| Crystal | Space group | System | Functional | Result |
|---|---|---|---|---|
| LuZrNO2 | I212121 | at 8 GPa | HSE06+BSE | refractive index at 589 nm with excitons 2.449 |
| HfWSe₄ | P3̄m1, trigonal | - | rVV10 | bulk modulus 39 GPa |